Formula, Symmetry, Case, Theory, Remark, Result, measured
Rb2CoTe3O12, "C2/m, monoclinic", -, r2SCAN+U, -, O2 release energy 1.13 eV per molecule; first-stage gravimetric O2 release capacity 2.7 %, -
Y5W6O26, "P-1, triclinic", -, r2SCAN+U, the magnetic order is undecided, maximum local moment m_max 0.65 μB; Js 0.02 T; energy gain of the FM state over the most stable alternative spin configuration 0.0 meV per magnetic atom, -
Ca3CdO4, "Cmmm, orthorhombic", -, r²SCAN, -, cell volume per atom 14 Å³/atom, -
MgPdO3, R-3, -, r2SCAN+rVV10, -, total magnetic moment per atom 0.0 μ_B/atom, -
KHf4Ta2N9, "C2/m, monoclinic", -, r²SCAN, -, "calculated smallest direct band-gap energy Eg,dir 2.97 eV", -
Ba7Ir2O13, P-1, -, r²SCAN, -, calculated Eg 0.9 eV, -
LiCa3AlAs2S2, "R3m, rhombohedral", -, r2SCAN+rVV10, -, total magnetic moment per atom 0.0 μ_B/atom, -
Co2MnN3, "I-4m2, tetragonal", -, r²SCAN, -, B0 167 GPa, -
Mg3Si2O5(OH)4, "P31m, trigonal", -, HSE06, -, ΔHf -2.3 eV per atom, "Mg3Si2O5(OH)4 (chrysotile, antigorite): formation enthalpy = -4360 kJ/mol (298.15 K)"
Ti2Nb2InSnB6, "P3m1, trigonal", -, r²SCAN, -, total magnetic moment per atom 0.0 μ_B/atom, -
CaYGaGeO6, Pm, (011) surface, r²SCAN, -, surface formation energy 1.5 J/m2, -
Hf2Te, P4/nmm, -, r2SCAN+rVV10, -, cell volume per atom 24 Å³/atom, -